Simulation summary

* GeBi₂Te₄ [R3̄m], substitutional Br on the Te site (Br(Te)) (3-fold site), 1 in every 16 substituted: LDA (remark: doubtful: it includes the strain energy of another functional's geometry) substitution energy -0.45 eV
* Bi2VAsO8 [C2], Pb substituting for Bi (site 2 of 2), 1 in 4: PBEsol (remark: doubtful: it includes the strain energy of another functional's geometry) substitution energy 1.36 eV
* NbSi₄C₅ [Cm], substitutional B on the C site (B(C)) (next to 4 Si), 1 in every 25 substituted: r2SCAN (remark: doubtful: it includes the strain energy of another functional's geometry) substitution energy 1.03 eV
* orthorhombic barium titanium oxide, substitutional Sb on the Ti site (Sb(Ti)), 1 in every 6 substituted: PBEsol (remark: doubtful) substitution energy 5.94 eV
* Ge2Si3 [C2/m], P substituting for Si (site 2 of 3), 1 in 18: PBE substitution energy 0.38 eV
* HfMg₂SiAs₄ [I4̄], substitutional In on the Si site (In(Si)), 1 in every 4 substituted: PBE (remark: doubtful: it includes the strain energy of another functional's geometry) substitution energy 0.69 eV
* Ga₂BP₃ [Pm], substitutional In on the Ga site (In(Ga)) (site 4 of 4), 1 in every 8 substituted: revPBE+D3 (remark: doubtful: it includes the strain energy of another functional's geometry) substitution energy 0.98 eV
* ordered CdS₀.₅Se₀.₅ [P3m1], substitutional Al on the Cd site (Al(Cd)) (site 3 of 6), 1 in every 18 substituted: MACE-MPA-0 (machine-learned potential) substitution energy -0.21 eV
* MgNaBO₃ [C2/c], substitutional Ge on the B site (Ge(B)), 1 in every 6 substituted: PBE+D3 (remark: doubtful: it includes the strain energy of another functional's geometry) substitution energy 4.48 eV
* YBe₂N₂Br [P6̄m2], substitutional Se on the Br site (Se(Br)), 1 in every 4 substituted: LAK (remark: doubtful: it includes the strain energy of another functional's geometry) substitution energy 1.35 eV
* BiInCa₄ [P4mm], substitutional Sc on the Ca site (Sc(Ca)) (next to 1 Bi, 8 Ca and 4 In), 1 in every 16 substituted: rSCAN (remark: doubtful: it includes the strain energy of another functional's geometry) substitution energy 0.99 eV
* Ag4Br3Cl [Pm-3m], Zn substituting for Ag (next to 6 Br), 1 in 16: r2SCAN (remark: doubtful: it includes the strain energy of another functional's geometry) substitution energy 0.65 eV
* NiCo₄Si₁₀ [P1̄], substitutional Ir on the Co site (Ir(Co)) (site 2 of 2), 1 in every 8 substituted: r2SCAN+rVV10 (remark: doubtful: it includes the strain energy of another functional's geometry) substitution energy -0.06 eV
* In2Al2P3As [Pmm2], Zn substituting for Al (next to 4 P), 1 in 8: PET-MAD-S 1.6 (machine-learned potential) substitution energy 0.90 eV
* 2H-aluminium phosphide, substitutional Se on the P site (Se(P)), 1 in every 18 substituted: PET-OMat-S (machine-learned potential) substitution energy 0.03 eV
* cubic indium(III) arsenide [F4̄3m], substitutional Si on the As site (Si(As)), 1 in every 16 substituted: PBE+D3(BJ) (remark: doubtful: it includes the strain energy of another functional's geometry) substitution energy 1.39 eV
* ZrAl3 [C2/m], Hf substituting for Zr, 1 in 8: AM05 (remark: doubtful: it includes the strain energy of another functional's geometry) substitution energy 0.38 eV
* SnSi7 [P-43m], In substituting for Sn, 1 in 4: PBE substitution energy 0.73 eV
* Ga₂MgGeN₄ [I4̄], substitutional Zn on the Ga site (Zn(Ga)) (site 2 of 2), 1 in every 10 substituted: PBEsol substitution energy 2.44 eV
* beta-Si3N4 [P63/m], C substituting for N (site 2 of 2), 1 in 16: SevenNet-l3i5+D3(BJ) (machine-learned potential) substitution energy 3.89 eV
* HfTi₃CN₃ [R3m], substitutional Mo on the Ti site (Mo(Ti)) (site 1 of 3), biaxial ε∥ = +4.5% on (0001), doping level 1/12: MACE-MPA-0 (machine-learned potential) substitution energy 2.81 eV
* Ge₃N₄ (germanium(IV) nitride) [I4̄3d], substitutional B on the Ge site (B(Ge)), 1 in every 12 substituted: r2SCAN (remark: doubtful: it includes the strain energy of another functional's geometry) substitution energy 0.46 eV
* HgTiN2 [P3m1], Si substituting for N (4-fold site), 1 in 18: LDA (remark: doubtful: it includes the strain energy of another functional's geometry) substitution energy 4.50 eV
* kesterite-type copper zinc tin sulfide, substitutional Sb on the Sn site (Sb(Sn)), 1 in every 4 substituted: LAK (remark: doubtful: it includes the strain energy of another functional's geometry) substitution energy 1.49 eV
* ordered Si₀.₅Ge₂.₅N₄ [Cc], substitutional O on the N site (O(N)) (site 6 of 8), 1 in every 16 substituted: r2SCAN substitution energy -0.02 eV
* ordered Ga₀.₅Al₀.₅As [R3m], substitutional Mg on the Al site (Mg(Al)) (site 2 of 2), 1 in every 8 substituted: vdW-DF-cx (remark: doubtful: it includes the strain energy of another functional's geometry) substitution energy 0.80 eV
* InAlO3 [R32], Si substituting for In, 1 in 8: PBEsol (remark: doubtful) substitution energy -1.29 eV
* ordered GaTe₀.₂₅Se₀.₇₅ [P3m1], substitutional Sn on the Ga site (Sn(Ga)) (site 2 of 4), 1 in every 16 substituted: PET-OMat-S+D3(BJ) (machine-learned potential) substitution energy 0.85 eV
* AlZnScO₄ [R3m], substitutional Si on the Al site (Si(Al)), 1 in every 4 substituted: PBEsol substitution energy 2.97 eV
* HfSiTe (hafnium silicon telluride), substitutional Se on the Te site (Se(Te)) in a sheet, in-plane biaxial strain ε = +0.5%, substitution fraction 1/8: rev-vdW-DF2 (remark: doubtful: it includes the strain energy of another functional's geometry) substitution energy -0.92 eV
* Cd₂HgS₂Se [P3m1], substitutional Ga on the Cd site (Ga(Cd)) (next to 1 S and 3 Se), 1 in every 8 substituted: PBEsol substitution energy 0.23 eV
* TaHfN₂ [P6̄m2], substitutional P on the N site (P(N)), 1 in every 18 substituted: PBE (remark: doubtful: it includes the strain energy of another functional's geometry) substitution energy 3.76 eV